First-principles data

Compound, Case, Theory, Remark, r(Rh···Cl) of the scissile bond in the transition structure [angstrom], "Cl–Si distance in the transition state, forming bond [angstrom]", "Imaginary frequency of the transition state (magnitude, rigid slab) [cm-1]", net adsorbate charge at the transition state from Bader analysis [e], Zero-point energy correction to the forward activation energy [eV]
step RhCl(PF3)2* + Si* → Rh(PF3)2* + SiCl* on Rh(111) with a preadsorbed Si coverage of 10.2 nm⁻², surface cell area 1.57 nm², rev-vdW-DF2, "the barrier may be too low, as DFT didn't follow the whole path", 3.02, 2.60, 77, -0.39, -0.01